Measurements on Cu3Sn (ε) find a formation enthalpy of -31 kJ/mol (298 K). With PBE+rVV10L, we obtain for Cu3Sn (P63/mmc) a formation energy per atom of -0.02 eV/atom.
Calculations on GaAlP2 (Pmm2) with GFN1-xTB (tight binding) yield an average volume per atom of 21.9 Å³ per atom.